With r²SCAN, we obtain for Ti3RuTe6 (space group R-3) a Curie temperature of 151 K.

Calculations on triclinic PuHCl3 (space group P-1) with r2SCAN+rVV10 yield a sizes of spin moments (with spin-orbit coupling, Pu) of 4.50 μB and a net spin moment (with spin-orbit coupling) of 4.85 μB per formula unit.

Calculations on orthorhombic Ag2SO4 (space group Fddd) with r²SCAN yield a rms displacement along one axis at 298 K (Ag) of 0.154 Å, a rms displacement along one axis at 298 K (S) of 0.121 Å and a rms displacement along one axis at 298 K (O) of 0.175 Å.

With r²SCAN, we obtain for the 197Au Mössbauer spectrum of monoclinic Fe2Ni6Au (space group C2/m) a quadrupole splitting (Au) of 0.71 mm/s, a field gradient Vzz (Au) of 5.97 ×10²¹ V/m² and a field gradient's asymmetry (Au) of 0.86.

With r2SCAN with spin–orbit coupling, we obtain for Mn14FeCo (space group P4/mmm) an orbital moments (spins along c, Fe) of 0.029 μB and an orbital moments (spins along [110], Fe) of 0.048 μB.

Calculations on 4H-BaRhO3 with HSE06 yield a computed band gap of 0.8 eV.

With r²SCAN, we obtain for the 193Ir Mössbauer spectrum of tetragonal BaIrAuGa2 (space group P4/mmm) a quadrupole splitting (Ir) of -0.34 mm/s, a field gradient Vzz (Ir) of -2.17 ×10²¹ V/m² and a field gradient's asymmetry (Ir) of 0.00.

With r²SCAN, we obtain for monoclinic Cs4RuO5 (space group C2) an electron mass (at 9° from [10−1]) of 14 m_e and an electron mass (at 17° from [101]) of 45 m_e.

With r²SCAN, we obtain for K2HgCl2F2 (space group Pbam) a quadrupole coupling size (Hg) of 17.6 MHz and a highest NQR line (Hg) of 8.83 MHz.

Calculations on rhombohedral HfPtGa6 (space group R-3m) with r²SCAN yield a field gradient Vzz (Pt) of 0.50 ×10²¹ V/m² and a field gradient's asymmetry (Pt) of 0.00.

Calculations on hexagonal Fe2(SeO3)3 (space group P6_3/m) with LDA yield a net magnetic moment of 0.1 μB per atom.

Calculations on the point defect O_i in tetragonal ordered Hf0.5Ti0.5O2 (space group I4_1/a) with r2SCAN with HSE06 band edges yield a transition level above valence band (+2/+1) of 0.81 eV, a transition level below conduction band (+2/+1) of 4.16 eV, a transition level above valence band (+1/0) of 0.83 eV and a transition level below conduction band (+1/0) of 4.13 eV.

Calculations on triclinic BiCu2F6 (space group P-1) with r2SCAN+U yield an electrons per atom (filled shells, Bi 6s) of 1.9, a band centre from the valence band top (filled shells, Bi 6s) of -9.63 eV, an electrons per atom (filled shells, Bi 6p) of 0.9, a band centre from the valence band top (filled shells, Bi 6p) of -6.69 eV, an electrons per atom (filled shells, Cu 3d) of 9.5 and a band centre from the valence band top (filled shells, Cu 3d) of -2.57 eV.

With HSE06, we obtain for tetragonal Ce4ThO9 (space group I-4) a computed band gap of 0.2 eV.

With r²SCAN, we obtain for hexagonal SrPt3Zn2 (space group P6/mmm) a field gradient Vzz (Pt) of -25.6 ×10²¹ V/m² and a field gradient's asymmetry (Pt) of 0.17.

With r2SCAN+rVV10 with HSE06 band edges, we obtain for the orthorhombic Sr2Ta2O7(010)/orthorhombic FeSe2(101) interface a valence offset (film less substrate) of -1.85 eV and a conduction offset (film less substrate) of 0.96 eV.